Simulation summary

Nb2O2F3 [C2/c] was studied in r2SCAN, where its principal EFG component V_zz at the Nb site equals -4.80 ×10²¹ V/m², its Nb quadrupolar asymmetry parameter η_Q equals 0.93, its magnitude of the Nb quadrupole coupling constant equals 37.1 MHz, its maximum niobium nuclear quadrupole resonance (NQR) frequency equals 5.73 MHz, its principal EFG component V_zz at the O site equals 1.43 ×10²¹ V/m² and its O quadrupolar asymmetry parameter η_Q equals 0.48.

ordered Sn0.75Ge0.25Se [No. 31] was studied in r2SCAN+rVV10, where its principal EFG component V_zz at the Ge site equals -4.75 ×10²¹ V/m², its Ge quadrupolar asymmetry parameter η_Q equals 0.91, its magnitude of the Ge quadrupole coupling constant equals 22.5 MHz and its maximum germanium nuclear quadrupole resonance (NQR) frequency equals 3.49 MHz.